Computed values

| Formula | Symmetry | Functional | Modulus of rigidity [GPa] | Elastic modulus [GPa] | Poisson's ratio σ | Density [g/cc] | Bulk modulus (K) [GPa] | Universal elastic anisotropy index | measured |
|---|---|---|---|---|---|---|---|---|---|
| Eu2Mo3O12 | C2/c, no. 15 | r2SCAN | 30.9 | 80.0 | 0.30 | 5.50 | 61.6 | 0.49 | - |
| rock-salt CaO | Fm-3m | r2SCAN | 82.0 | 200 | 0.22 | 3.38 | 117 | 0.01 | shear modulus 80.59 GPa (lime, 298 K), Young's modulus 200 GPa (ceramic), Poisson's ratio 0.21 (300 K, isotropic average from elastic moduli), density 3.346 g/cm³ (lime, single crystal, 298 K), bulk modulus 113 GPa |